Computed values

barium cobalt oxide (BaCo2O3) (P2/m); BEEF-vdW; calculated bandgap energy: 0.00 eV
intermetallic BaRh2Zn (R3m), neutral zinc vacancy defect, 32-atom cell; GGA-PBEsol; near-Fermi-level density of states (DOS, window half-width ≈ 0.4 eV): 0.910 states/eV per atom
RbNpCuS3 (Cmcm); r²SCAN (remark: doubtful: it includes the strain energy of another functional's geometry); heat of formation: -1.56 eV/atom
CuBSSe (I212121), phosphorus replacing sulfur, 1 in 8; r2SCAN+rVV10; total spin moment per cell: 1 Bohr magnetons; maximum local spin moment: 0.156 Bohr magnetons